Calculated properties

β-Ga₂O₃ [C2/m], calcium–carbon complex (Ca_Ga–C_O), charge 0, spin 1/2, on the O site with 3 Ga at a mean 1.91 Å and the Ga site with 6 O at a mean 2.00 Å, about C1 symmetry, nucleus: Ga with 3 O at 1.84 to 1.87 Å and 1 C at 1.95 Å, 1.95 Å from the atom with the most spin by r2SCAN on HSE06 geometries -> C_Q(⁶⁹Ga) -34.3 MHz, site spin magnetisation (Voronoi-cell integration) 0.010 electrons
α-GaN, interstitial molybdenum (Moᵢ), charge +1, spin 1/2, about C3v symmetry, nucleus: Ga with 4 N at 1.92 to 2.00 Å and 1 Mo at 2.69 Å, 2.69 Å from the atom with the most spin, mean of 3 alike by r2SCAN on HSE06 geometries (remark: the sign means little, as η is near 1) -> C_Q(⁶⁹Ga) -14.8 MHz